Task: estimate the PBEsol ΔSCF on r2SCAN+rVV10 geometries result for a Se atom (in HSe; bonded to H, and to 2 Hf of the surface) of reacted H2Se (split into HSe (on Hf) and H (on O)) on bare monoclinic HfO2(-111) (coverage 0.76 per nm²) (remark: not checked against measurements; other products may be lower).
Answer: Se 3d5/2 binding energy shift relative to Se bonded to 2 H in gas-phase H₂Se -2.88 eV

Task: estimate the r2SCAN ΔSCF on r2SCAN+rVV10 geometries result for a Se atom (in HSe; bonded to H, and to Si and Ti of the surface) of reacted H2Se (split into HSe (on Si and Ti) and H (on Si and Ti)) on TiSi₂(001) (Strukturbericht C54, clean surface) (surface coverage 0.64 nm⁻²) (remark: not checked against measurements; the thin slab distorts; the surface is metastable, as it has a lower form; other products may be lower).
Answer: work-function-corrected Se 3d5/2 binding energy shift vs. Se with 2 bonded H neighbours in H₂Se vapour (Φ of the adsorbate-free surface added) -3.86 eV, Se 3d5/2 binding-energy shift excluding final-state relaxation, with the pre-adsorption surface work function added (reference: Se bonded to 2 H in gas-phase H₂Se) -0.10 eV and final-state (FS) term of the Se 3d5/2 CLS (ref. Se bound to 2 H in H₂Se gas, adsorbate-free surface WF added) -3.76 eV